Computed values

Crystal, System, Method, Remark, Result
α-cristobalite SiO2(101) with 4.9 single silanols per nm², "band of the antisymmetric C-H stretch of CH3 bonded to Si (6 modes per cell) at the reacting site before the step O-SiMe3* + SiH(NMe2)3 → O-SiH(NMe2)2* + SiMe3(NMe2) (earlier: SiMe3(NMe2) binds at O-H and loses NMe2 as HNMe2), 1.6 nm² cell", r2SCAN+rVV10, such values missed their lab check in r2SCAN+rVV10, intensity-weighted mean harmonic frequency 3094 cm⁻¹; 0→1 transition wavenumber (Morse oscillator estimate) 2968 cm⁻¹; harmonic frequency with H replaced by D 2288 cm⁻¹
pristine Mo(110), "band of the rock of NH2 bonded to two Mo (one mode per cell) at the reacting site before the step NH2* → NH* + H* (earlier: NH2 is adsorbed alone), computational cell 1.1 nm² in area", PBEsol, such values missed their lab check in r2SCAN+rVV10, harmonic vibrational frequency 589 cm⁻¹